Calculated properties

Calculations on a dangling bond on an As atom back-bonded to two Ga atoms close to the As-terminated GaAs(001)/Al2O3 interface (0.7 Å into the GaAs from interface 1, the upper As-terminated (001) face of GaAs against Al2O3, total charge -1, reaction: As-H + H in a bond of the channel → bare As + H2) with DFT-r2SCAN (remark: one path at one site in one model; the bonds that change differ from those named; the H2 is bound to the site; an end point may not be fully relaxed; more than one step, with one saddle converged; not checked against measurements) yield an energy of the transition state relative to the neutral dangling bond alone, H2 in the gas and an electron at the conduction edge of GaAs of 0.13 eV. Calculations on a single In adatom at a close-packed step of Nb(110) with transition-state theory on r2SCAN+rVV10 with PBEsol's prefactor (remark: this method missed its lab check on barriers; the program warned about an electronic state; the slab's magnetism may be an artefact; the prefactor is assumed, and may be tenfold off) yield a Γex per path for step descent at 25 °C of 3000 s⁻¹, a Γex per path for step descent at 100 °C of 160000 s⁻¹, a Γex per path for step descent at 250 °C of 1.5e+07 s⁻¹ and a Γex per path for step descent at 400 °C of 1.8e+08 s⁻¹.